Task: estimate the r²SCAN+rVV10 result for monoclinic Sn2Nb2O7 in #15.
Answer: average volume per atom 14 Å3/atom

Q: What does r²SCAN+rVV10 give for the (311) surface of Rh3SbTe2 in Cmcm (remark: perhaps lowered by a distortion)?
A: The surface energy per unit area is 0.8 J/m2.

Task: estimate the r²SCANh result for orthorhombic KTiON in #29.
Answer: calculated band gap 3.6 eV

Q: What does r²SCAN+rVV10 give for rhombohedral antimony(III) selenide (no spin)?
A: The calculated band gap is 0.1 eV.
As measured, Sb2Se3 (phase not stated) has a band gap of 1.2 eV (direct, approximate value).